DFT results

When the second intermediate in the aqueous cleavage of the Si-B bond of Si(OH)3-BH3⁻ (a cluster model of boron-doped silicon) by F⁻ (3 further explicit waters, etchant at 1 mol/L, dissociative path; at this point: with the bond broken and nothing in its place) is calculated with B3LYP-D4/C-PCM (remark: continuum solvation is poor at so high a charge), the Si-B bond distance (bond to the leaving group) is 2.632 Å.